{"formula": "delta-Al(OH)3", "xc": "derived from the RPA on the volume (on r2SCAN's orbitals)", "density (RPA) [g/cm^3]": 2.702, "measured": "Al(OH)3 (phase not stated): density 2.53 g/cm³"}